DFT results

LAK with a full core hole on r2SCAN geometries gives the mean spectrum of 64 random O atoms in amorphous multicomponent oxide with In, Ga and Zn cations in a mole ratio of 3:1:1 (defect-free, 1 eV broadening, energy scale calibrated to ZnO's measured peak) (remark: not checked against measurements; a learned potential made the glass) a maximum cross-section σ$_{max}$ of the 1st of 2 O K-edge absorption peaks of 0.92 Mb and an O K-edge XAS intensity at the top of peak 2 of 2 (as a cross section) of 0.71 Mb.

DFT-r2SCAN predicts that zirconium-doped rutile GeO$_{2}$ (P42/mnm), 2.08% Ge-site substitution, 7.5×10²⁰ cm⁻³ (periodic array of neutral dopants, at the undoped r2SCAN lattice, no spin-orbit coupling) (remark: not checked against measurements) has a M$_{rms}$·V$_{cell}$ for dopant scattering of electrons (q = 0.62 Å⁻¹, states 1.07 eV from E$_{c}$) of 12 eV Å³.

DFT-r2SCAN predicts that the vacancy-vacancy pair (V$_\text{S}$–V$_\text{W}$) in tungstenite (WS$_{2}$) in P6$_{3}$/mmc, no. 194 (2H polytype, at the measured lattice, charge -2) (remark: such values missed their lab check, which had only other elements; the ground state's spin is unsure) has an initial-state chemical shift of the sulfur 2p binding energy for one atom 1.9 Å from the centre of the defect, referenced to the perfect lattice of -1.00 eV, an initial-state S 2p core-level binding-energy shift relative to the perfect crystal, averaged over 2 atoms 2.5 Å from the defect center of -1.85 eV, an initial-state W 4f core-level binding-energy shift relative to the perfect crystal, averaged over 2 atoms 2.5 Å from the defect center of -1.14 eV, an initial-state S 2p core-level binding-energy shift relative to the perfect crystal, averaged over 2 atoms 3.3 Å from the defect center of -0.78 eV, an initial-state W 4f core-level binding-energy shift relative to the perfect crystal, averaged over 2 atoms 3.4 Å from the defect center of -0.98 eV and an initial-state S 2p core-level binding-energy shift relative to the perfect crystal, averaged over 2 atoms 3.5 Å from the defect center of -1.77 eV.

B2GP-PLYP-D3(BJ)//ωB97X-D3(BJ) gives the gas-phase dissociative ionization e⁻ + In(NH2)(NHtBu)2 → In(NH2)(NHtBu) + NHtBu⁺ (rearranged) + 2 e⁻ (remark: not checked against measurements) a 0 K thermochemical limit for the reaction of 7.75 eV.